Calculated properties

We ran r²SCAN shifted to the HSE06 gap on AgAu₂O₄ [I4₁/a, #88] and found that its calculated absorption onset energy minus bandgap is 0.34 eV, its direct absorption onset at α = 10 μm⁻¹ is 2.00 eV, its α_direct at λ = 589 nm is 35 per μm and its ideal solar cell efficiency for a 0.5 μm thick absorber with direct absorption only is 23.0 %.

We ran r²SCAN+rVV10 on KNiUSe₃ [Cmcm, #63] and found that its density of states at the Fermi level with spin-orbit coupling is 0.38 per eV per atom.

When Ca₁₀Pt₇Si₃ [P6₃/mcm, #193] is calculated with r2SCAN meta-GGA, the bandwidth of hyperbolic dispersion is 0.00 eV and the mean imaginary part of the interband dielectric function from 800 to 2500 nm is 35.

When C₁₈H₁₂O₁₄Yb₂ [P-1, #2] is calculated with r²SCAN+rVV10, the H–O nearest-neighbor distance is 0.98 Å, the H–C nearest-neighbor distance is 1.08 Å, the C–O nearest-neighbor distance is 1.25 Å, the nearest-neighbour spacing d(C–C) is 1.38 Å and the Yb–O nearest-neighbor distance is 2.20 Å.